DFT results

Formula  Space group  Case  Functional  Remark  Result
4H-SiC  P63mc  P on Si's site next to interstitial H, on the hexagonal site of Si, net spin 0 μB at charge +2 and 1 μB at charge +1, in a metastable form at charge +2  HISS  one charge is never the lowest (negative U); the pair isn't bound at some charges; from an extrapolated curve; such values missed their lab check  ΔE_rel at q = +1, initial geometry q = +2 1.94 eV
hexagonal lanthana  P-3m1  H_i, total magnetic moment 1 μB for q = 0 and 0 μB for q = -1, metastable configuration at q = 0  DD-r2SCAN  one charge is never the lowest (negative U); such values missed their lab check  ΔE_rel at q = 0, initial geometry q = -1 1.22 eV; HR factor, q = 0, starting at the q = -1 geometry 39; effective phonon energy ħΩ in charge state 0, along the 0/-1 configuration coordinate 26 meV; ΔE_rel at q = -1, initial geometry q = 0 1.33 eV; HR factor, q = -1, starting at the q = 0 geometry 42; effective phonon energy ħΩ in charge state -1, along the 0/-1 configuration coordinate 28 meV
HfZrO4 (HZO)  Pc  Ga_Hf, total spin moment of 1 μB in the -2 charge state and 0 μB in the -3 charge state  hybrid DFT (HSE06)  one charge is never the lowest (negative U); the same atoms are lower as another defect; such values missed their lab check  ΔE_rel at q = -2, initial geometry q = -3 1.41 eV; HR factor, q = -2, starting at the q = -3 geometry 33; effective phonon energy ħΩ in charge state -2, along the -2/-3 configuration coordinate 38 meV; ΔE_rel at q = -3, initial geometry q = -2 0.99 eV; HR factor, q = -3, starting at the q = -2 geometry 28; effective phonon energy ħΩ in charge state -3, along the -2/-3 configuration coordinate 29 meV
InGaZnO4 (IGZO)  P2/m  (N_O–V_O) defect complex, cation-ordered cell, pair of O sites: 2 Ga + 2 Zn neighbours, average bond length 1.99 Å, and 2 Ga + 2 Zn neighbours, average bond length 2.03 Å, M = 1 μB at charge 0, M = 0 μB at charge -1  hybrid DFT (HSE06)  one charge is never the lowest (negative U); such values missed their lab check  ΔE_rel at q = 0, initial geometry q = -1 1.10 eV; HR factor, q = 0, starting at the q = -1 geometry 49; effective phonon energy ħΩ in charge state 0, along the 0/-1 configuration coordinate 19 meV; ΔE_rel at q = -1, initial geometry q = 0 0.91 eV; HR factor, q = -1, starting at the q = 0 geometry 34; effective phonon energy ħΩ in charge state -1, along the 0/-1 configuration coordinate 21 meV